Q: What does HSE06 ΔSCF on r2SCAN+rVV10 geometries give for a Fe atom (in CHFeO2; bonded to 2 O, and to 2 O of the surface) of the adsorbed product of the step O-Fe(C5H5)* + HCOOH → O-Fe(O2CH)* + CpH (earlier: FeCp2 binds at O-H and loses Cp as CpH) on OH-terminated α-cristobalite SiO₂(101) bearing 4.9 single Si–OH groups per square nanometer (adsorbate coverage of 0.61 per nm²) (remark: not checked against measurements; the product may have lower forms; less sure, as electrons probably drifted into a level that the hole pulls down; about the mean of a spin-split line; functionals disagree widely; less sure for a transition metal in a compound)?
A: The core-level Fe 2p3/2 binding-energy shift (relative to Fe bonded to 10 C in gaseous FeCp2) is 3.26 eV.